formula; case; functional; remark; change in atomic-sphere s occupancy Δns (same atom, with the defect minus without)
non-crystalline InGaZnO₄ formed by cooling at 3 kelvin per picosecond; "In atom (with a share of the trapped electrons; neighbours O at 2.09, 2.11, 2.14 and 2.33 Å; nearest metal Ga at 2.63 Å; 1.98 Å from the defect) at an O vacancy holding one H (charge -1; as H on metal; the missing O was bonded to 2 In, 1 Ga and 1 Zn; nearest metals Zn at 1.7 Å, Ga at 1.7 Å, In at 2.0 Å, In at 2.3 Å and Zn at 3.2 Å)"; r²SCAN; "a learned potential made the glass; it may ionize in a larger cell; metals trap two of the electrons, and in HSE06 such forms are almost never as stable as charge +1"; 0.09